Calculated properties

Σ65 (970)[001] symmetric tilt grain boundary in bcc Ta by r²SCAN (remark: may depend on the cell's size) -> radius of the largest interstitial hole, to the nearest nucleus 2.06 Å
amorphous InGaZnO4, O atom (bonded to 1 Ga and 3 Zn; 2.79 Å from the defect) at interstitial H (charge -1; as H on metal; nearest metals In at 1.8 Å, Zn at 2.0 Å, Ga at 2.9 Å, Ga at 3.0 Å and Ga at 3.2 Å) by LAK on r2SCAN geometries (remark: such values missed their lab check; a learned potential made the glass; usually not the lowest form at this charge; includes a lasting rearrangement of the glass) -> quadrupole coupling C_Q of ¹⁷O -2.88 MHz
wurtzite AlN with Ca on 8.33% of the cation sites and Ti on 8.33% of the cation sites, (0001) film at 0% biaxial strain, one quasi-random Al40Ca4Ti4N48 cell by r2SCAN+rVV10 (remark: not checked against measurements) -> static permittivity perpendicular to c (at fixed strain) 9.00, static permittivity along c (at fixed strain) 11.31
hafnium zirconate [Pc], Y_{Hf}, total magnetic moment 1 μB for q = 0 and 0 μB for q = -1 by r2SCAN + one-dimensional multiphonon theory with HSE06 coupling (remark: the same atoms are lower as another defect; the host also self-traps holes; from an extrapolated curve; near or past the s-wave limit, so it only shows fast capture; such values missed their lab check badly, and real capture can be far faster) -> direct multiphonon capture cross-section at 300 K (hole capture at charge -1) 3e-16 cm²
gaseous CuCp(N2), name: (cyclopentadienyl)(dinitrogen)copper by ωB97M-V//ωB97X-D3(BJ) (remark: a structure keeps a stray imaginary mode) -> change in the cation's energy on relaxing from the neutral's geometry -0.13 eV
W(110) (clean surface), reaction Mo(C6H6)2 → C12H11Mo* + H* (by C-H scission) at a full inhibitor layer of acetylacetone (enol) (bound by Hacac → C5H7O2* + ½ H2; 2.7 per nm²), less one molecule per cell,, 1.48 nm² supercell, gas pressure 10 Pa by transition-state theory on optB88-vdW//r2SCAN+rVV10 (remark: not checked against measurements; a spectator ligand has slipped on or left its metal; a structure isn't fully relaxed; other bonds change too; with estimated vibrations) -> log10 of the net rate per site in s⁻¹, ignoring competing reactions (150 °C) 4.2, log10 of the net rate per site in s⁻¹, ignoring competing reactions (250 °C) 4.2, log10 of the net rate per site in s⁻¹, ignoring competing reactions (350 °C) 4.1
gaseous NiCl2(OMe2), name: dichloro(dimethyl ether)nickel by ωB97M-V//ωB97X-D3(BJ) (remark: not checked against measurements) -> vertical ionization energy 10.29 eV, vertical electron affinity 1.93 eV, adiabatic electron affinity (the anion is in loosely held pieces) 2.29 eV, anion vertical detachment energy (the anion is in loosely held pieces) 3.24 eV
monoclinic zirconium(IV) oxide, O_{i}–O_{i} center, net charge +2 e by r²SCAN -> Bader charge of Zr (one atom 3.9 Å from the defect's centre) 2.68 e, Bader charge of O (one atom 4.0 Å from the defect's centre, the lower in value of 2 sorts there) -1.35 e, Bader charge of O (one atom 4.0 Å from the defect's centre, the higher in value of 2 sorts there) -1.28 e, Bader charge of O (one atom 4.2 Å from the defect's centre) -1.27 e
NMe3 adsorbed on bare Cu(111), coverage 1.14 per nm², intact by r2SCAN+rVV10 -> deformation energy of the surface 0.11 eV, deformation energy of the adsorbate 0.04 eV, interaction energy of the deformed adsorbate and surface -1.19 eV, nonlocal dispersion term of the adsorption energy -0.42 eV
a-Si2N2O with NH2, OH and NH surface densities of 1.7, 3.4 and 3.4 nm⁻², reaction N-H* + HfCl4 → N-HfCl3* + HCl, 1.18 nm² supercell, gas pressure 10 Pa by transition-state theory on rev-vdW-DF2//r2SCAN+rVV10 (remark: this method missed its lab check on sticking probabilities; a lower path may exist; includes a surface proton's move; its edge-sharing tetrahedra may be unusually reactive; one patch of a glass that a learned potential made; the slab has a lower form; with estimated vibrations) -> log10 of the rate constant of the reaction from the adsorbed state in s⁻¹ (250 °C) -2.5
hexagonal lanthanum sesquioxide [P-3m1], V_{O}–V_{O} center, charge +1, spin 1/2, on the O site with 6 La at a mean 2.73 Å and the O site with 4 La at a mean 2.39 Å, about Cs symmetry, nucleus: La with 6 O at 2.35 to 2.62 Å, 4.02 Å from the atom with the most spin by HSE (remark: hardly checked against measurements for such a metal; the orbital term is left out, and may be large; the isotropic part lacks core polarization) -> principal ¹³⁹La hyperfine value (smallest in size) 145 MHz, principal ¹³⁹La hyperfine value (middle in size) 145 MHz, principal ¹³⁹La hyperfine value (largest in size) 168 MHz
wurtzite AlN with Zn on 12.5% of the cation sites and compensating vacancies on 4.17% of the N sites, fully relaxed Al42Zn6N46 supercell, one special quasi-random structure by GGA-PBEsol (remark: not checked against measurements) -> lattice constant a 3.139 Å, lattice constant c 5.027 Å